## O9Pb3SnTi2 (space group #99)
LDA results
remark: doubtful: it includes the strain energy of another functional's geometry
formation energy: -2.30 eV/atom